DFT results

DFT-r2SCAN run on Cl segregated at the Σ9 (114)[1-10] symmetric tilt grain boundary in bcc W, solute swapped for a W atom 1.6 Å from the plane of the boundary, one per 0.85 nm² of boundary area (remark: this method missed its lab check) finished: segregation energy from a substitutional site in bulk W (negative if bound) = -2.52 eV
DFT-r2SCAN run on Sn at the coincidence boundary between W (001) and TiN (001), areal solute density 1/0.80 nm⁻², commensurate 8:9 surface cells, θ = 45°, ε(TiN) = -0.2%, -0.2% (remark: not checked against measurements; an idealized interface, with no sites tried inside the TiN) finished: segregation energy from a substitutional site in bulk W (negative if bound) (most stable site) = -1.83 eV